{"formula": "P substituting for Ru at the coincidence interface of RuAl(110) with O-terminated α-quartz SiO2(0001)", "case": "most stable site, one solute atom per 1.26 nm², matched at 10:6 surface cells, rotated by 0°, SiO2 strained by 1.1% and -1%", "xc": "DFT-r2SCAN", "remark": "an idealized interface, with no sites tried inside the SiO2; the partner has distorted; may not be fully relaxed; the host has moments that may be an artifact; the interface was relaxed in a higher electronic state", "solute-to-nearest-Ru distance for the P solute [Å]": 2.30, "solute-to-nearest-Al distance for the P solute [Å]": 2.92, "Bader charge of the phosphorus solute [e]": -0.20, "site volume of the P solute from Voronoi tessellation [Å3]": 13.0}
{"formula": "HCl/α-MoO3(010) adsorption system (0.8 molecules nm⁻², initially clean surface)", "case": "reaction HCl(g) → HCl(surface, split or whole), 1.29 nm² cell", "xc": "RPBE//r2SCAN+rVV10", "remark": "not checked against measurements; the slab may be too thin", "mean energy change of the reaction on going from zero to this coverage [eV]": 0.14}
{"formula": "amorphous multicomponent oxide with In, Ga and Zn cations in a mole ratio of 3:2:1", "case": "In atom (bonded to 5 O; 3.88 Å from the defect) at interstitial H (charge -1; as H on metal; nearest metals Zn at 1.8 Å, In at 1.9 Å, Ga at 2.6 Å, Ga at 3.0 Å and In at 3.0 Å)", "xc": "HSE06 on r2SCAN geometries", "remark": "such values missed their lab check, which had only other elements; a learned potential made the glass; usually not the lowest form at this charge", "¹¹⁵In quadrupolar coupling constant C_Q [MHz]": -140}
{"formula": "wurtzite zinc oxide", "sg": "P63mc, hexagonal", "case": "substitutional nitrogen impurity at the oxygen site paired with a substitutional sulfur impurity at the oxygen site, in its lowest form at each charge", "xc": "DD-r2SCAN", "remark": "not checked against measurements", "relaxation volume ΔV_rel of the 0 charge state [Å3]": 13.0, "formation energy sensitivity to equibiaxial tensile strain in the (001) plane for the defect with charge 0, ∂E_form/∂ε [meV/%]": -154, "lowest slope of formation energy vs. tensile strain among defect orientations, uniaxial stress along [100], charge 0 [meV/%]": -50, "highest slope of formation energy vs. tensile strain among defect orientations, uniaxial stress along [100], charge 0 [meV/%]": -38}